{"formula": "oxygen diffusion along the (001) Σ5 twist boundary in fcc Cu", "xc": "PBEsol", "remark": "the same calculation in r2SCAN missed its lab check", "activation energy for diffusion along [310] (including any defect formation energy) [eV]": 0.26, "activation energy for diffusion along [1̄30] (including any defect formation energy) [eV]": 0.25, "activation energy difference relative to bulk diffusion, along the easiest direction [eV]": -0.33, "Q_gb − Q_v + E_seg (minimum over directions, E_seg < 0 for segregation) [eV]": -1.21}
{"formula": "SiC", "sg": "F-43m", "case": "interstitial N at the Si core of the 90° Shockley partial, Burgers vector 1/6⟨112⟩, line along ⟨110⟩, glide plane (111), core structure: glide set, with the double-period reconstruction, one defect per 12.3 Å of line", "xc": "HSE06 on r²SCAN geometries", "remark": "the same calculation in r2SCAN missed its lab check in Si; the core shifts or is rebuilt, so it depends on the defects' spacing", "dislocation binding energy for a Fermi level 0.64 eV above the valence band maximum, positive if attractive [eV]": 3.72, "dislocation binding energy for a Fermi level 2.23 eV above the valence band maximum, positive if attractive [eV]": 3.45}
{"formula": "bare Ni(111)", "case": "Si atom (in SiH3; bonded to 3 H, and to 3 Ni of the surface) of the adsorbed product of the step SiH4 → SiH3* + H*, coverage 1.20 per nm²", "xc": "r²SCAN ΔSCF on r²SCAN+rVV10 geometries", "remark": "its lab check passed, but had no case like this; the product may have lower forms", "Si 2p3/2 BE (vs. E_F, one-point calibration to experiment) [eV]": 99.76}
{"formula": "Ir(111) with a terrace F density of 8.8 per nm²", "case": "etch step *IrF5 + *F → IrF6(g) (the Ir is an adatom, and takes F from the terrace), 1.02 nm² cell", "xc": "r²SCAN+rVV10", "remark": "a structure isn't fully relaxed; its electronic state is in doubt", "ZPE correction to the activation energy [eV]": 0.00}
{"formula": "sixfold-coordinated site on GaF₃(011̄2)", "case": "reaction Ga(NMe2)* + 2 F* → Ga vacancy + GaF2(NMe2)(g) at a top Ga atom (originally bonded to 6 F), 2.01 nm² cell", "xc": "HSE06-D3(BJ)//r²SCAN+rVV10", "remark": "not checked against measurements; a state may be metastable", "etch product desorption energy [eV]": 4.05}
{"formula": "gaseous ZrCl(OH)3", "case": "name: chlorotrihydroxozirconium", "xc": "G0W0@ωB97X-D3(BJ)//ωB97X-D3(BJ)", "remark": "not checked against measurements", "binding energy of the occupied level numbered 1 from the HOMO, degenerate sets counted once [eV]": 11.2, "binding energy of the occupied level numbered 2 from the HOMO, degenerate sets counted once [eV]": 11.7, "binding energy of the occupied level numbered 3 from the HOMO, degenerate sets counted once [eV]": 11.9, "binding energy of the occupied level numbered 4 from the HOMO, degenerate sets counted once [eV]": 12.2, "binding energy of the occupied level numbered 5 from the HOMO, degenerate sets counted once [eV]": 12.6, "binding energy of the occupied level numbered 6 from the HOMO, degenerate sets counted once [eV]": 12.9}
{"formula": "the aqueous cleavage of the Si-O bond of Si(OSiH3)F2-OSiH3 (a cluster model of SiO2) by H3PO4", "case": "1 further explicit water, etchant at 1 mol/L, an alternative to the lowest path found, associative path", "xc": "ωB97M-V/SMD//B3LYP-D4", "remark": "this method missed its lab check", "Gibbs free energy barrier at 25 °C (largest rise from the reactants or any preceding minimum) [kJ/mol]": 62.6}
{"formula": "Ga substituting for Si near the Si₃N₄/Al₀.₂₅Ga₀.₇₅N interfaces on both polar faces", "case": "2.8 Å into the amorphous Si3N4 from interface 2, the N face, (000-1), of Al0.25Ga0.75N against Si3N4, at a site bonded to 4 N", "xc": "TASK", "remark": "one site in one model; shallow levels aren't counted", "stable charge state at the VBM of Al₀.₂₅Ga₀.₇₅N [e]": 1, "charge state with the lowest formation energy for E_F at the CBM of Al₀.₂₅Ga₀.₇₅N [e]": -1}
{"formula": "bare Cu2O(111)", "case": "recoil ejection of O from the surface, kick along the outward normal to the O atom, which has 3 O-Cu bonds to the surface and lies 0.01 Å below the highest atom, 1.24 nm² cell at 0 K, one trajectory after a recoil of 7.197 eV", "xc": "r²SCAN molecular dynamics", "height of the O atom above its initial position at 5.94 fs [Å]": 0.54, "height of the O atom above its initial position at 12.99 fs [Å]": 1.06, "height of the O atom above its initial position at 23.17 fs [Å]": 1.59, "height of the O atom above its initial position at 34.65 fs [Å]": 2.02, "height of the O atom above its initial position at 51.74 fs [Å]": 2.54, "height of the O atom above its initial position at 72.74 fs [Å]": 3.07}
{"formula": "SiO₂ film on the Si(110) substrate", "case": "interstitial H (charge -1; 2.6 Å into the Si from the interface; nearest its centre are H at 0.0 Å, Si at 1.7 Å and Si at 2.4 Å) in a stack", "xc": "PBEsol on HSE06 geometries", "remark": "atoms' shifts narrowly missed their lab check; one small model of the interface", "defect-induced initial-state ΔE_B(Si 2p) for one atom at a distance of 4.2 Å from the defect center [eV]": -0.36, "defect-induced initial-state ΔE_B(Si 2p) for one atom at a distance of 4.3 Å from the defect center [eV]": -0.38, "defect-induced initial-state ΔE_B(Si 2p) for one atom at a distance of 4.4 Å from the defect center [eV]": -0.31}
{"formula": "Ru₇₂W₁₈C₁₀ as a non-crystalline solid", "case": "melt-quenched, atoms at rest", "xc": "LDA + Kubo-Greenwood on PBEsol geometries", "remark": "the same calculation in r2SCAN missed its lab check on glasses; one sample is partly crystalline; a learned potential made the glass", "electrical resistivity in the T → 0 limit [μΩ-cm]": 107}
{"formula": "molybdenite (MoS₂)", "sg": "#194", "case": "H-F pair (Hᵢ–F_{S}), 2H polytype, at the measured lattice, charge -1, Cs symmetry, local vibrational mode: the 2nd highest of 4", "xc": "HSE06", "harmonic vibrational wavenumber [1/cm]": 1099}
{"formula": "amorphous oxide with a metal composition of In:Ga:Zn = 3:2:1", "case": "Ga atom (with a share of the trapped electrons; neighbours O at 1.90, 1.94, 1.96 and 2.14 Å; nearest metal In at 2.60 Å; 2.17 Å from the defect) at an O vacancy with one H 2.3 Å away (charge -1; as H on metal; the missing O was bonded to 2 In and 2 Ga; the metals nearest to the vacant site are In at 1.8 Å, Ga at 2.2 Å, In at 2.4 Å, Ga at 2.4 Å and In at 2.8 Å)", "xc": "r2SCAN", "remark": "not checked against measurements; a learned potential made the glass; metals trap two of the electrons, and in HSE06 such forms are almost never as stable as charge +1; without the cell's charged background, about 0.2 eV higher per unit of positive charge; with the core hole its sign may differ", "initial-state ΔBE(Ga 1s) vs. the Ga mean in the defect-free film [eV]": 0.51, "ΔE_B(Ga 1s, initial state) with respect to the same site in the defect-free cell [eV]": 0.06}
{"formula": "amorphous indium gallium oxide with an atomic In:Ga ratio of 1:2", "case": "O atom (bonded to 1 In and 2 Ga at 1.81 to 2.21 Å), defect-free, quenched sample 6", "xc": "r²SCAN with semicore states", "remark": "such values missed their lab check; a learned potential made the glass", "electric quadrupole coupling constant C_Q of the O-17 nucleus [MHz]": 5.40}
{"formula": "clean TiN(100) slab", "case": "C atom (in C9H24N3Zr; bonded to 2 H, N and C; C-N 1.45 Å, C-C 1.53 Å; one of 2 alike) of the adsorbed product of the step Zr(NEtMe)4 → Zr(NEtMe)3* + NEtMe*, coverage 0.86 per nm²", "xc": "PBEsol ΔSCF on r²SCAN+rVV10 geometries", "remark": "not checked against measurements; the product may have lower forms; the hole is probably overscreened in this small cell", "core-level C 1s binding-energy shift (relative to C bonded to 2 H, N and C in gaseous Zr(NEtMe)4, after adding the adsorbate-free surface's work function) [eV]": -1.44}
{"formula": "(110) slab in vacuum with 4 cation layers cleaved from bulk α-PbO₂-type GeO₂ (space group Pbcn)", "case": "indexed on a 4.3 × 5.3 × 4.8 Å cell, with 2 H2O taken up on each face per 33 Å² cell", "xc": "r²SCAN+rVV10", "remark": "not checked against measurements; sensitive to the arrangement of H; the k-mesh can miss a band edge", "χ (bulk CBM, two-surface average) [eV]": 4.99}
{"formula": "wurtzite GaN", "sg": "P63mc", "case": "F on N's site next to Ge on Ga's site, in its lowest form at each charge", "xc": "HSE06", "remark": "not checked against measurements", "lowest principal value of the force dipole tensor at defect charge q = +1, Fermi level at the top of the valence band (positive when it dilates the crystal) [eV]": 3.2, "intermediate principal component of the defect elastic dipole in charge state +1, Fermi energy at the valence-band maximum, positive for a defect that expands the host [eV]": 5.8, "largest principal value of the elastic dipole tensor in charge state +1 with the Fermi level at the VBM (positive for lattice expansion) [eV]": 12.7}
{"formula": "monoclinic ZrO₂", "sg": "#14", "case": "Ta-N pair (Ta_{Zr}–N_{O}), charge +1, spin 1/2, on the O site with 3 Zr at a mean 2.09 Å, about C1 symmetry, nucleus: O with 3 Zr at 2.06 to 2.15 Å, 2.82 Å from the atom with the most spin", "xc": "r²SCAN on HSE06 geometries", "remark": "this charge is never the stable one", "nuclear quadrupole coupling constant of ¹⁷O [MHz]": 0.63, "∫(ρ↑ − ρ↓) dV over the atom's Voronoi cell [electrons]": 0.026}
{"formula": "polar orthorhombic (Pca21) HfO2 with La on 6.25% of the cation sites and compensating vacancies on 1.56% of the O sites", "case": "(001) film at +1% biaxial strain, one quasi-random Hf30La2O63 cell, uniform polarization reversal through the tetragonal structure", "xc": "r²SCAN+rVV10", "remark": "the tetragonal structure is no minimum here, so the path may pass by others", "average displacement of the anions with respect to the cations [Å]": 0.506, "path-averaged dynamical charge of the anion [e]": -1.90}
{"formula": "m-phase HfO₂(001) on an amorphous SiO₂ layer", "case": "O atom (bonded to 3 Hf at 2.01 to 2.09 Å; 2.4 Å from the defect's centre; 3.3 Å into the monoclinic HfO2 from the interface) at an O vacancy (charge 0; 2.5 Å into the monoclinic HfO2 from the interface) in a stack", "xc": "r²SCAN ΔSCF on HSE06 geometries", "remark": "atoms' shifts narrowly missed their lab check; one small model of the interface", "defect-induced shift in the O 1s binding energy of the same atom [eV]": 0.03}
{"formula": "bare Rh(111)", "case": "ordered monolayer of the alcohol C4H10O (R-OH → RO* + ½ H2, R = butyl), 5.36 molecules per nm², 1 per cell", "xc": "optB88-vdW on rev-vdW-DF2 geometries", "remark": "not checked against measurements", "energy change per molecule on reaction of the gas with the uncoated surface (negative if energy is released) [eV]": -0.66}
{"formula": "protolytic elimination of HCl from CrO₂Cl₂ + HI to form CrO₂ClI in the gas phase", "xc": "ωB97X-D3(BJ)", "entropy change of the reaction at 298 K and 1 bar [J/(mol K)]": 5.9, "ΔZPE of reaction [kJ/mol]": 1.7}
{"formula": "N adatom on the mixed Co/Si-terminated CoSi(100) surface", "case": "the most weakly bound atom of an adsorbed layer of 5.1 N atoms/nm² (4 per cell), with the others left on the surface, most stable site", "xc": "rev-vdW-DF2", "remark": "metastable, as a structure with two adatoms bonded lies lower", "z(N) − z(top atoms of clean surface) [Å]": 0.60, "nearest-neighbor N–Si distance [Å]": 1.72, "nearest-neighbor N–Co distance [Å]": 2.06, "distance between N and its nearest N neighbour in the adsorbed layer [Å]": 4.42, "Bader charge on N [e]": -1.78}
{"formula": "Nb₄N₃", "sg": "#139", "case": "solute Hf atoms, rich limits set by the pure elements or spontaneous vacancies, ignoring other compounds", "xc": "PBEsol on r²SCAN geometries", "remark": "the same calculation in r2SCAN missed its lab check", "activation energy for Nb-vacancy-mediated diffusion at equilibrium under Nb-rich conditions, referenced to the most stable site [eV]": 6.02, "equilibrium activation energy for diffusion by the Nb vacancy mechanism, relative to its most stable site (N-rich limit) [eV]": 3.98}